Sb2S2Te (space group C2/m, No. 12) / PBE+D3(BJ) / theoretical energy band gap: 0.70 eV
Zr3Al, (0001) film, about 10 Å thick, with Na for the outermost Zr / DFT-r2SCAN / work function φ: 3.20 eV
rhombohedral Sb(11-20) surface (space group R-3m, No. 166), 10.8 Å film / DFT-PBEsol / surface formation energy: 0.46 J m⁻²
Hf7ZrCN7 (space group P1), neutral N vacancy (site 5 of 7), 32-atom cell, from the pure elements / DFT-r2SCAN (remark: doubtful: it includes the strain energy of another functional's geometry) / energy of formation: 3.72 eV
Cu2TeSe (space group P-6m2), (11-20) surface, 10.1 Å film / r2SCAN+SOC / theoretical energy band gap: 0.00 eV
TaWS2Se2 (space group P-6m2, No. 187), S_Se (q = 0), 24-atom cell, from the pure elements / PBE+D3(BJ) / energy of formation: -0.70 eV
ZrTiN2 (space group R-3m, No. 166) / DFT-PBE / enthalpy of formation: -1.67 eV/atom
HfZrO4(001) surface (space group P2_1/c, No. 14), 5.3 Å film / DFT (LDA) / valence band maximum below the vacuum level: 7.03 eV
NaAg2 (space group Fd-3m), neutral Ag vacancy, 24-atom cell / DFT-PBEsol / density of states within about 0.4 eV of the Fermi energy: 0.273 states/eV per atom
InGaSbAs (space group P3m1), (11-20) surface, 4.4 Å film / DFT-HSE06 / electron affinity χ: 3.43 eV
HfSnSe2S2 (space group Cm, No. 8) / r2SCAN+D3(BJ)-ATM (remark: doubtful: it includes the strain energy of another functional's geometry) / enthalpy of formation: -1.11 eV/atom
In2NP, (100) film, about 8 Å thick (on the ordered crystal's own axes), with Sb for the outermost P / PBE+D3(BJ) / electron affinity χ: 4.01 eV